Simulation summary

rev-vdW-DF2 run on reaction Ru(acac)3(g) + 3/4 (CH3)3CNH2(g) → Ru(s) + 57/8 C2H4(g) + 3 CO2(g) + 3/4 HCN(g), acac: acetylacetonate (remark: this method missed its lab check, putting depositions too far uphill) finished: ZPE-uncorrected reaction energy (electronic energies only) = 6.12 eV, reaction free energy at 200 °C with each gas at 1 bar = -1.40 eV, reaction free energy at 300 °C with each gas at 1 bar = -2.81 eV, reaction free energy at 400 °C with each gas at 1 bar = -4.21 eV
RPBE//r2SCAN+rVV10 run on F-covered monoclinic ZrO₂(1̄11), 18.0 F atoms/nm², reaction Zr* + 4 F* + NH3(g) → Zr vacancy + ZrF4(NH3)(g) at a top Zr atom (originally bonded to already come out onto the surface, 6.4 Å from its site, and has 6 F), reconstructed surface, 1.33 nm² cell (remark: not checked against measurements; the surface has many rebuilt forms, and lower ones may exist; the surface is metastable, as it has a lower form) finished: net reaction energy per atom removed = 0.22 eV
rev-vdW-DF2 run on phosphorus on the nitrogen site in freestanding monolayer h-BN (remark: depends on the cell's size; a lower bound, as the guest's own compounds aren't counted; not checked against measurements) finished: zero-charge formation energy under boron-rich conditions, with phosphorus from black phosphorus = 1.49 eV, zero-charge formation energy under nitrogen-rich conditions, with phosphorus from black phosphorus = 4.04 eV
DFT-r2SCAN run on Zr (P63/mmc), slip by 1/3[-12-10] on (10-11) (remark: not checked against measurements) finished: γ_usf, relaxed parallel as well as perpendicular to the slip plane = 670 mJ/m², fraction of the full slip at which the generalized stacking fault energy peaks, also relaxed laterally = 0.5
LAK on r2SCAN geometries run on amorphous In-Ga-Zn oxide (In:Ga:Zn = 3:1:2), O atom (neighbours Zn at 2.04 Å (which has 5 O), Zn at 2.08 Å (5 O), In at 2.13 Å (4 O), In at 2.18 Å (6 O); 2.88 Å from the defect) at an O vacancy (charge +1; the missing O was bonded to 3 In; nearest metals In at 2.1 Å, In at 2.3 Å, In at 3.0 Å, Zn at 3.4 Å and Zn at 3.4 Å) (remark: a learned potential made the glass; it may ionize in a larger cell; this form is never the stable one in HSE06) finished: s-orbital spin population in the atom's PAW sphere = 0.005 electrons, p-orbital spin population in the atom's PAW sphere = 0.042 electrons
DFT-r2SCAN run on an extra Cu atom in amorphous MgSiO3, charge +2, Fermi level at mid-gap, mean over cells' lowest sites (remark: not checked against measurements; a learned potential made the glass; the glass settled further in some cells) finished: E_sol vs. bulk Cu = 2.72 eV, solution energy relative to an isolated Cu atom = -1.17 eV
B3LYP-D4/C-PCM with no outer waters run on [Al(H₃SiO₄)₂(H₂O)₄]+ in water, octahedral, singlet, ligand bound by 2 O, protonated at O ×6; ligand, in any protonation state: silicate finished: O–H distance for the bond involving the most positive hydrogen atom = 0.971 Å, ZPE correction = 521.7 kJ mol⁻¹, co-ordination number of the aluminum centre = 6
DD-RSH-CAM run on hexagonal La2O3 (P-3m1), interstitial B finished: B–O nearest-neighbour bond length for charge +3 = 1.36 Å, B–O nearest-neighbour bond length for charge -1 = 1.36 Å, B–O nearest-neighbour bond length for charge -3 = 1.41 Å
DFT-r2SCAN run on amorphous In-Ga-Zn-O (In:Ga:Zn = 2:3:1), O atom (bonded to 2 Ga and 1 Zn; 3.41 Å from the defect) at an O vacancy (charge +2; the missing O was bonded to 1 In, 2 Ga and 1 Zn; nearest metals Ga at 1.9 Å, Ga at 2.2 Å, Zn at 2.3 Å, In at 2.7 Å and Ga at 3.0 Å) (remark: such values missed their lab check; a learned potential made the glass) finished: ¹⁷O quadrupolar coupling constant C_Q = 4.63 MHz, asymmetry parameter η of the electric field gradient tensor = 0.84
LAK run on Ca₂MgPd₂ (Immm, orthorhombic) (remark: not checked against measurements) finished: SF, summed over both spins = 21.5 Å⁻², ⟨vF⟩ = 7.85 ×10⁵ m/s, density of states at the Fermi level = 0.406 states/(eV atom)
ωB97X-D3(BJ) run on gaseous AgCl(CO), name: carbonylchlorosilver finished: Ag-Cl internuclear distance = 2.266 Å, Ag-C internuclear distance = 2.018 Å, angle between the Ag–C and Ag–Cl bonds = 180 °
HSE06 on r2SCAN+rVV10 geometries run on w-Al₀.₇₅Sc₀.₂₅N:Lu with Lu at 2.08% of cation sites, fully relaxed, one Al₃₅Sc₁₂LuN₄₈ SQS, lowest unconstrained polarization switching pathway found for 48 f.u. finished: calculated VBM–CBM gap (at the transition state) = 4.12 eV
DFT-r2SCAN run on InGaZnO4 (P2/m), Mg on Zn's site next to Si on Ga's site, Ga and Zn ordered in rows, charge +1 finished: Bader atomic charge at a single Ga site (distance to defect centre: 3.6 Å) = 1.92 e, Bader atomic charge at a single Ga site (distance to defect centre: 4.3 Å) = 1.93 e, Bader atomic charge at a single Zn site (distance to defect centre: 4.4 Å) = 1.33 e
harmonic transition-state theory on r2SCAN+rVV10//rev-vdW-DF2 run on the reaction CHCHC* → CCHC* + H* on Co(0001) (remark: the same calculation in rev-vdW-DF2 missed its lab check on barriers) finished: base-10 logarithm of the forward reaction rate constant in s⁻¹ at 200 °C = 5.1, base-10 logarithm of the forward reaction rate constant in s⁻¹ at 300 °C = 6.5, base-10 logarithm of the forward reaction rate constant in s⁻¹ at 400 °C = 7.5, base-10 logarithm of the per-site reverse rate constant in s⁻¹ at 300 °C and unit coverages = 7.7
DFT-PBEsol run on Σ41 (910)[001] symmetric tilt grain boundary in bcc Nb (remark: not checked against measurements; may depend on the cell's size) finished: work of separation = 4.59 J/m^2
LC-ωPBE run on Ga DB backed by three N atoms near the Al₀.₂₅Ga₀.₇₅N(0001)/Al₂O₃ interface, 0.9 Å into the Al0.25Ga0.75N from interface 1, the Ga face, (0001), of Al0.25Ga0.75N against Al2O3, total charge 0, reaction: Ga• + H2 → Ga-H + H (remark: one path at one site in one model; the end was held apart, and is no minimum; not checked against measurements) finished: EFS relative to neutral DB + H₂(g) = 1.38 eV